DFT results

At the r²SCAN level, C_B–Va_B in h-boron nitride in P63/mmc, #194 (at the measured lattice, charge -2, atom: B with 4 N at 1.54 to 1.62 Å, 1.6 Å from the defect) shows a ground-state partial charge on boron from Bader analysis of 2.24 e and a Bader charge difference Δq of B (defective minus pristine crystal) of 0.02 e.
According to r²SCAN on r²SCAN+rVV10 geometries, a B atom (bonded to 3 Cl, and to O of the surface) of intact adsorbed BCl3 on hydroxylated wurtzite ZnO(0001) (5.6 bridging OH/nm²) (surface coverage 0.92 nm⁻²) (remark: the slab has an unscreened polarization field; at best metastable, as a reacted form is lower; a bond of the surface opens) has an initial-state Bader charge of B (no core hole) of 2.11 e, a QTAIM charge of B in the presence of the core hole, including the hole's charge of 1.14 e and a number of electrons gained by the adsorbate on core-hole formation from Bader analysis, which overestimates the charge transfer of 0.53.